Simulation summary

Formula, Space group, Case, Method, Remark, Result
SrCaGeO₄, Cmcm, -, rigid-ion Morse (force field), -, volume 12.4 Å³/atom
ordered In₀.₇₅Ga₀.₂₅P, I4̄2m, "neutral native In interstitial (Inᵢ), 32-atom host supercell, chemical potentials taken from the elemental phases", r²SCAN+SOC, doubtful: it includes the strain energy of another functional's geometry, formation energy 3.88 eV
LaPdAg₂In₄(101̄0) surface, R3̄m, 5.4 Å thick layer, HSE06, -, work function 3.80 eV
AuZnGe, F4̄3m, "Hg-for-Au substitution (HgAu), sublattice concentration 1/8", PBEsol, doubtful, substitution energy 0.80 eV
ordered Sn₀.₄₃₇₅Ge₀.₃₁₂₅Si₀.₂₅, P1, -, CAM-B3LYP, -, computed widest gap near the Fermi level 0.862 eV; computed gap between filled and empty levels 0.862 eV
ordered K₀.₅Na₀.₅TlO, Cm, "Pb-for-Tl substitution (PbTl) (site 1 of 2), sublattice concentration 1/12", HSE06, -, computed widest gap near the Fermi level 1.586 eV; computed gap between filled and empty levels 0.000 eV
Cu₄LaSb₃O₄S₂Se₂, I4mm, -, SevenNet-l3i5+D3(BJ) (machine-learned potential), -, highest zone-centre vibration of the computed cell 529.7 cm⁻¹; energy of mixing from Cu2Sb2O2SSe and Cu2La2O2SSe in the P4mm structure -25.68 meV/atom
Mn₂Fe₇Co, P1, -, BEEF-vdW, doubtful: it includes the strain energy of another functional's geometry, formation energy 0.07 eV/atom
Y6Zn3SiGe2, C2/m, -, PET-OMat-S (machine-learned potential), -, bulk modulus 67 GPa
NbPt₃, -, "film with its surfaces parallel to the (100) planes, ~9 Å thick, outermost Pt replaced by Ni", HSE03, -, computed band gap 0.00 eV
Hf₂Si, I4/mcm, "Pb-for-Si substitution (PbSi), sublattice concentration 1/8", HSE06, -, density of states within about 0.4 eV of the Fermi level 0.304 states/eV per atom
CaAg₂S₂(112̄0) surface, P3̄m1, 8.3 Å thick layer, TM, -, ionization potential 4.68 eV